Simulation summary

| Compound | Symmetry | Case | Theory | ²⁷Al quadrupolar coupling constant [MHz] | ∫(ρ↑ − ρ↓) dV over the atom's Voronoi cell [electrons] |
|---|---|---|---|---|---|
| alpha-alumina | - | pair made of magnesium substituting for aluminum and nitrogen substituting for oxygen, charge 0, spin 1, about C1 symmetry, nucleus: Al with 5 O at 1.80 to 1.94 Å and 1 N at 2.25 Å, 2.25 Å from the atom with the most spin | PBEsol on HSE06 geometries | 3.73 | 0.017 |
| AlN (aluminum nitride) | - | rhenium substituting for aluminum, charge +2, spin 1, about C3v symmetry, nucleus: Al with 4 N at 1.87 to 1.96 Å, 3.22 Å from the atom with the most spin, mean of 3 alike | PBEsol on HSE06 geometries | 6.32 | 0.015 |
| cubic diamond (carbon) | - | pair made of a substitutional aluminum impurity and a substitutional nitrogen impurity, charge -1, spin 1/2, about Cs symmetry, nucleus: Al with 1 N at 1.71 Å and 3 C at 1.78 to 1.80 Å, part of the defect, 2.64 Å from the atom with the most spin | DD-PBE0 on HSE06 geometries | 8.88 | 0.002 |
| beta-Si3N4 | P63/m | Al on Si's site next to Al on Si's site, charge -1, spin 1/2, about Cs symmetry, nucleus: Al with 4 N at 1.81 to 1.87 Å, part of the defect, 1.87 Å from the atom with the most spin, mean of 2 alike | r²SCAN on HSE06 geometries | 4.34 | -0.001 |